## monoclinic Sc6TeSe2 in P21/c, (10-3) slab
DFT (r2SCAN) results
surface energy γ: 0.8 J m⁻²

## orthorhombic Al2Ag10La in Fmmm, (001) slab
DFT (r2SCAN) results
surface energy γ: 1.1 J m⁻²

## Fe5B6 in Cmmm, (111) surface
DFT (r2SCAN) results
surface energy γ: 1.9 J m⁻²

## tetragonal Th2Ge in I4/mcm, (321) slab
DFT (r2SCAN) results
surface energy γ: 1.4 J m⁻²